Calculated properties

The reaction AsH3(g) → AsH2* + H* (dissociative adsorption) at two neighbouring rebonded atoms at a step's foot (bare Ge and bare Ge) on stepped Si(001)-(2×1) with rebonded SB steps, H-terminated except at the reaction site (4.73 nm² simulation cell) was studied in transition-state theory on rev-vdW-DF2//r²SCAN+rVV10 (remark: r2SCAN+rVV10 missed its lab check on barriers), where its log10 of the rate coefficient in s⁻¹ for crossing the barrier out of the adsorbed state at 400 °C equals 11.3, its log10 of the rate coefficient in s⁻¹ for crossing the barrier out of the adsorbed state at 600 °C equals 11.5, its log10 of the rate coefficient in s⁻¹ for crossing the barrier out of the adsorbed state at 800 °C equals 11.6 and its log10 of the rate coefficient in s⁻¹ for crossing the barrier out of the adsorbed state at 1000 °C equals 11.6. Within transition-state theory on HSE06-D3(BJ)//r²SCAN+rVV10 with a CCSD(T) cluster correction, the reaction BH3(g) → BH2* + H* (dissociative adsorption) at two bonded surface atoms (bare Ge and bare Ge) on H/Ge(110) surface, H-covered everywhere but the reaction site (1.36 nm² simulation cell) (remark: r2SCAN+rVV10 missed its lab check on barriers) is found to have a log k (base 10, s⁻¹) relative to the beginning of the reaction pathway, T = 300 °C of 10.4, a log k (base 10, s⁻¹) relative to the beginning of the reaction pathway, T = 400 °C of 10.7 and a log k (base 10, s⁻¹) relative to the beginning of the reaction pathway, T = 500 °C of 10.8. Within transition-state theory on r²SCAN+rVV10, the reaction O-H* + W(NtBu)2(NMe2)2 → O-W(NtBu)2(NMe2)* + HNMe2 (first ligand exchange) on α-cristobalite SiO₂(101) surface with a single-silanol density of 4.9 nm⁻² (1.63 nm² simulation cell) (remark: this method missed its lab check on barriers) is found to have a log10 of the rate coefficient in s⁻¹ for crossing the barrier out of the adsorbed state at 100 °C of 11.4, a log10 of the rate coefficient in s⁻¹ for crossing the barrier out of the adsorbed state at 200 °C of 11.7, a log10 of the rate coefficient in s⁻¹ for crossing the barrier out of the adsorbed state at 300 °C of 11.9 and a log10 of the rate coefficient in s⁻¹ for crossing the barrier out of the adsorbed state at 400 °C of 12.1. Within transition-state theory on r²SCAN+rVV10, the reaction NH3(g) → NH2* + H* (dissociative adsorption; NH2 goes to the Si adatom and H to the Si rest atom) at an adatom and the nearest rest atom (bare Si and bare Si) on clean Si(111)-2×2 with adatoms (1.54 nm² cell) (remark: this method missed its lab check on barriers; a spin crossing wasn't calculated; the surface has already gained unpaired spins) is found to have a common logarithm of the rate coefficient in s⁻¹ for reaction from the adsorbed state at T = 400 °C of 8.5, a common logarithm of the rate coefficient in s⁻¹ for reaction from the adsorbed state at T = 600 °C of 9.4, a common logarithm of the rate coefficient in s⁻¹ for reaction from the adsorbed state at T = 800 °C of 10.0 and a common logarithm of the rate coefficient in s⁻¹ for reaction from the adsorbed state at T = 1000 °C of 10.4. Within transition-state theory on rev-vdW-DF2//r²SCAN+rVV10, the reaction O-H* + TiCl4 → O-TiCl3* + HCl (first ligand exchange) on hydroxylated anatase TiO₂(001) with 4.7×10¹⁴ cm⁻² terminal OH groups (1.28 nm² simulation cell) (remark: r2SCAN+rVV10 missed its lab check on barriers; a more strongly bound state lies off this path; other bonds change too; the products lie above the transition state) is found to have a log10 of the rate coefficient in s⁻¹ for crossing the barrier out of the adsorbed state at 100 °C of 11.2, a log10 of the rate coefficient in s⁻¹ for crossing the barrier out of the adsorbed state at 200 °C of 11.5, a log10 of the rate coefficient in s⁻¹ for crossing the barrier out of the adsorbed state at 300 °C of 11.7 and a log10 of the rate coefficient in s⁻¹ for crossing the barrier out of the adsorbed state at 400 °C of 11.9. Within transition-state theory on HSE06-D3(BJ)//r²SCAN+rVV10, the reaction H* + H* → H2(g) (recombinative desorption) at neighbouring atoms of two dimers in one row (Si-H and Si-H) on otherwise clean Si₀.₂₅Ge₀.₇₅(001)-2×1 (2.51 nm² simulation cell) (remark: r2SCAN+rVV10 missed its lab check on barriers; one random arrangement of the alloy) is found to have a lg(k/s⁻¹) at 300 °C of -3.8, a lg(k/s⁻¹) at 400 °C of -1.3 and a lg(k/s⁻¹) at 500 °C of 0.6. The reaction H* + H* → H2(g) (recombinative desorption) at the two atoms of one dimer (Si-H and Si-H) on hydrogen-covered silicon (001)-2×1 surface with a single carbon atom in the nearest like top-layer site without a bond to the reaction site (2.36 nm² simulation cell) was studied in transition-state theory on HSE06-D3(BJ)//r²SCAN+rVV10 with a ωB97M-V cluster correction (remark: r2SCAN+rVV10 missed its lab check on barriers), where its lg(k/s⁻¹) at 400 °C equals -7.3, its lg(k/s⁻¹) at 600 °C equals -2.5, its lg(k/s⁻¹) at 800 °C equals 0.5 and its lg(k/s⁻¹) at 1000 °C equals 2.5. The reaction N-H* + N-Si(SiCl3)Cl2* → (N)2Si(SiCl3)Cl* + HCl (later ligand exchange; following N-H* + Si2Cl6 → N-Si(SiCl3)Cl2* + HCl; the grafted Si is bonded to one NH of the surface; SiCl3 = trichlorosilyl) on β-Si₃N₄(0001) with 6.0 surface NH₂ and 6.0 surface NH species per square nanometre (1.50 nm² simulation cell) was studied in transition-state theory on ωB97M-V//r²SCAN+rVV10 with a CCSD(T) cluster correction (remark: r2SCAN+rVV10 missed its lab check on barriers; may be largely strain; the products lie above the transition state; the saddle may be that of another motion), where its lg(k/s⁻¹) at 100 °C equals -5.0, its lg(k/s⁻¹) at 200 °C equals -0.9, its lg(k/s⁻¹) at 300 °C equals 1.7 and its lg(k/s⁻¹) at 400 °C equals 3.6. The reaction Cl* + H* → HCl(g) (recombinative desorption) at neighbouring atoms of two dimers in one row (Si-Cl and Si-H) on otherwise clean Si(001)-(2×1) with the first atom dimerised to one Sb atom (2.36 nm² simulation cell) was studied in transition-state theory on HSE06-D3(BJ)//r²SCAN+rVV10 (remark: r2SCAN+rVV10 missed its lab check on barriers; the products lie above the transition state; the saddle may be that of another motion), where its lg(k/s⁻¹) at 400 °C equals -5.9, its lg(k/s⁻¹) at 600 °C equals -1.4, its lg(k/s⁻¹) at 800 °C equals 1.5 and its lg(k/s⁻¹) at 1000 °C equals 3.4. Within transition-state theory on RPBE//r²SCAN+rVV10, the reaction H* + H* → H2(g) (recombinative desorption) at neighbouring atoms of two dimers in one row (Ge-H and Ge-H) on otherwise clean Ge₀.₈₇₅Sn₀.₁₂₅(001)-(2×1) strained to the Ge lattice constant (−1.9%) (2.56 nm² simulation cell) (remark: r2SCAN+rVV10 missed its lab check on barriers; a state with two lone dangling bonds may have a lower, spin-polarized form; one random arrangement of the alloy) is found to have a lg(k/s⁻¹) at 300 °C of 3.7, a lg(k/s⁻¹) at 400 °C of 5.1 and a lg(k/s⁻¹) at 500 °C of 6.1. The etch step *Nb + *Br → NbBr(g) (the Nb is an adatom, and takes Br from the terrace) on Nb(110) with 0.8 Br/nm² on the terrace (in-plane supercell area: 1.23 nm2) was studied in transition-state theory on r²SCAN+rVV10 (remark: not checked against measurements; the products lie above the transition state; the saddle may be that of another motion), where its log10[k(25 °C)/s⁻¹] for crossing the barrier equals 5.0, its log10[k(250 °C)/s⁻¹] for crossing the barrier equals 8.2 and its log10[k(600 °C)/s⁻¹] for crossing the barrier equals 9.9. The reaction CH3* → CH2* + H* (decomposition of an adsorbed fragment; the group's H moves to a surface C atom that is bonded to its site) at the two atoms of one dimer (C-CH3 and bare C) on otherwise H-covered diamond(001)-2×1 (1.01 nm² simulation cell) was studied in transition-state theory on r²SCAN+rVV10 (remark: this method missed its lab check on barriers), where its lg(k/s⁻¹) at 700 °C equals 5.1, its lg(k/s⁻¹) at 900 °C equals 6.4 and its lg(k/s⁻¹) at 1100 °C equals 7.3. Within transition-state theory on r²SCAN+rVV10, the reaction O-H* + O-HfCl3* → (O)2HfCl2* + HCl (later ligand exchange; following O-H* + HfCl4 → O-HfCl3* + HCl; the grafted Hf is bonded to two O and one OH of the surface; one surface proton has also moved) on monoclinic HfO₂(001) ALD starting surface with 7.6 bridging hydroxyls (OH) per nm² (1.06 nm² simulation cell) (remark: this method missed its lab check on barriers; may be largely strain; the products lie above the transition state; the saddle may be that of another motion) is found to have a lg(k/s⁻¹) at 100 °C of -5.8, a lg(k/s⁻¹) at 200 °C of -1.6, a lg(k/s⁻¹) at 300 °C of 1.1 and a lg(k/s⁻¹) at 400 °C of 3.0.